Calculated properties

Sr3Cu4Ag2 (space group C2/m) by DFT (r2SCAN) → unscreened plasma energy of free electrons 4.93 eV, least unscreened plasma energy over polarisations 4.02 eV, lowest plasmon 6.80 eV, plasmonic quality −ε1/ε2 at 633 nm 0.55, sunlight absorbed by an opaque piece 38 %, daylight through a 10 nm film 38 %
Hf5Si3 (space group P63/mcm) by DFT (r2SCAN) → unscreened plasma energy of free electrons 3.03 eV, least unscreened plasma energy over polarisations 2.63 eV, lowest plasmon 18.96 eV, sunlight absorbed by an opaque piece 47 %, daylight through a 10 nm film 21 %, width of hyperbolic range 0.00 eV
Au2MnIn (space group Fm-3m) by DFT (r2SCAN) → unscreened plasma energy of free electrons 7.55 eV, lowest plasmon 11.03 eV, plasmonic quality −ε1/ε2 at 633 nm 0.72, sunlight absorbed by an opaque piece 27 %, daylight through a 10 nm film 30 %, mean interband ε2 from 800 to 2500 nm 23
BaYMg6 (space group P-6m2) by DFT (r2SCAN) → unscreened plasma energy of free electrons 3.05 eV, least unscreened plasma energy over polarisations 2.91 eV, lowest plasmon 10.23 eV, plasmonic quality −ε1/ε2 at 633 nm 1.1, sunlight absorbed by an opaque piece 32 %, daylight through a 10 nm film 37 %
ScAuIn2 (space group I4/mmm) by DFT (r2SCAN) → unscreened plasma energy of free electrons 4.71 eV, least unscreened plasma energy over polarisations 3.57 eV, lowest plasmon 11.63 eV, plasmonic quality −ε1/ε2 at 633 nm 0.56, sunlight absorbed by an opaque piece 33 %, daylight through a 10 nm film 21 %
CaBe2Ge2-type GdIr2Si2 by DFT (r2SCAN) → unscreened plasma energy of free electrons 3.85 eV, least unscreened plasma energy over polarisations 2.19 eV, lowest plasmon 19.52 eV, plasmonic quality −ε1/ε2 at 633 nm 0.09, sunlight absorbed by an opaque piece 45 %, daylight through a 10 nm film 31 %
Sc4Ni2Pt (space group R-3m) by DFT (r2SCAN) → unscreened plasma energy of free electrons 3.48 eV, lowest plasmon 12.43 eV, plasmonic quality −ε1/ε2 at 633 nm 0.04, sunlight absorbed by an opaque piece 46 %, daylight through a 10 nm film 35 %, width of hyperbolic range 0.00 eV
YMg2 (space group Fd-3m) by DFT (r2SCAN) → unscreened plasma energy of free electrons 3.80 eV, lowest plasmon 4.45 eV, width of clear window above plasmon 0.00 eV, plasmonic quality −ε1/ε2 at 633 nm 0.23, sunlight absorbed by an opaque piece 35 %, daylight through a 10 nm film 36 %
La4Ga2Si5 (space group P2/m) by DFT (r2SCAN) → unscreened plasma energy of free electrons 2.73 eV, least unscreened plasma energy over polarisations 2.45 eV, lowest plasmon 13.50 eV, plasmonic quality −ε1/ε2 at 633 nm 0.05, sunlight absorbed by an opaque piece 46 %, daylight through a 10 nm film 26 %
LiYPtGe2 (space group I-4m2) by DFT (r2SCAN) → unscreened plasma energy of free electrons 4.41 eV, least unscreened plasma energy over polarisations 4.36 eV, lowest plasmon 15.90 eV, sunlight absorbed by an opaque piece 46 %, daylight through a 10 nm film 28 %, width of hyperbolic range 0.00 eV
CdBi2 (space group Pnnm) by r2SCAN+rVV10 → unscreened plasma energy of free electrons 6.05 eV, least unscreened plasma energy over polarisations 4.82 eV, lowest plasmon 11.57 eV, plasmonic quality −ε1/ε2 at 633 nm 0.53, sunlight absorbed by an opaque piece 32 %, daylight through a 10 nm film 23 %
YZr2 (space group Cmcm) by DFT (r2SCAN) → unscreened plasma energy of free electrons 2.85 eV, least unscreened plasma energy over polarisations 2.48 eV, lowest plasmon 9.38 eV, plasmonic quality −ε1/ε2 at 633 nm 0.09, sunlight absorbed by an opaque piece 39 %, daylight through a 10 nm film 18 %
Ca2Au5Zn5 (space group Pmmm) by DFT (r2SCAN) → unscreened plasma energy of free electrons 6.40 eV, least unscreened plasma energy over polarisations 5.47 eV, lowest plasmon 8.03 eV, plasmonic quality −ε1/ε2 at 633 nm 1.5, sunlight absorbed by an opaque piece 23 %, daylight through a 10 nm film 40 %
La2Pt4Ga3Ge (space group P-4m2) by DFT (r2SCAN) → unscreened plasma energy of free electrons 4.25 eV, least unscreened plasma energy over polarisations 2.57 eV, lowest plasmon 13.21 eV, plasmonic quality −ε1/ε2 at 633 nm 0.48, sunlight absorbed by an opaque piece 38 %, daylight through a 10 nm film 36 %
CaLa3O4Se3 (space group Amm2) by DFT (r2SCAN) → unscreened plasma energy of free electrons 3.13 eV, least unscreened plasma energy over polarisations 0.19 eV, lowest plasmon 3.39 eV, width of clear window above plasmon 0.00 eV, plasmonic quality −ε1/ε2 at 633 nm 1.1, sunlight absorbed by an opaque piece 67 %
Ti2PdPt (space group P4/mmm) by DFT (r2SCAN) → unscreened plasma energy of free electrons 5.14 eV, least unscreened plasma energy over polarisations 4.78 eV, lowest plasmon 11.74 eV, plasmonic quality −ε1/ε2 at 633 nm 0.39, sunlight absorbed by an opaque piece 38 %, daylight through a 10 nm film 27 %